DFT results

At the SOGGA level, orthorhombic Al$_{3}$Fe$_{2}$Ca (Cmcm) shows a N(E) within ~0.4 eV of E$_{F}$ of 0.661 states/eV per atom, a spin polarization near E$_{F}$ of -19.20 % and a maximum local spin moment of 1.349 μB.

At the DFT-HSE06 level, Nb substituting for Cu (site 2 of 2) in Cu3AsSe4 (I-42m) (1 in 15) (remark: doubtful: the run may have ended in a false, metastable or unconverged electronic or spin state) shows a N(E) within ~0.4 eV of E$_{F}$ of 0.209 states/eV per atom.

According to DFT-HSE06, a neutral vacant Ge site (Va$_{\mathrm{Ge}}$) in orthorhombic Sr$_{5}$Ge$_{2}$Sb (Fmmm) (supercell of 32 atoms) has a N(E) within ~0.4 eV of E$_{F}$ of 0.347 states/eV per atom.

At the DFT-HSE06 level, a neutral Se-on-Te antisite defect (Se$_{\mathrm{Te}}$) in triclinic CuTe$_{2}$Se$_{2}$ (P$\bar{1}$) (supercell of 30 atoms) shows a N(E) within ~0.4 eV of E$_{F}$ of 0.300 states/eV per atom.

According to r2SCAN+SOC, BaSr (P63/mmc) has a N(E) within ~0.4 eV of E$_{F}$ of 1.481 states/eV per atom.

According to DFT-PBEsol, Ru substituting for Mn (Ru$_{\mathrm{Mn}}$) in cubic MnCaBa$_{2}$O$_{6}$ (Fm$\bar{3}$m) (substitution level 1/4) has a N(E) within ~0.4 eV of E$_{F}$ of 0.564 states/eV per atom, a spin polarization near E$_{F}$ of 51.55 %, a total magnetic moment per cell of 4.976 μB and a maximum local spin moment of 1.440 μB.

At the optPBE-vdW level, Rb substituting for Ba (Rb$_{\mathrm{Ba}}$) in tetragonal In$_{4}$Ag$_{3}$Ba (P4/mmm) (substitution level 1/4) shows a N(E) within ~0.4 eV of E$_{F}$ of 0.451 states/eV per atom.

At the DFT-PBEsol level, cubic Cu$_{3}$MgO$_{4}$ (Pm$\bar{3}$m) shows a N(E) within ~0.4 eV of E$_{F}$ of 0.527 states/eV per atom, a modulus of rigidity (Hill average) of 64.05 GPa, a Young's modulus E in the Hill approximation of 173.1 GPa, a maximum phonon frequency at Γ (simulation cell) of 497.6 cm⁻¹, an isotropic Poisson ratio (VRH) of 0.352 and an aggregate compressional wave velocity V$_{P}$ of 6.649 km s⁻¹.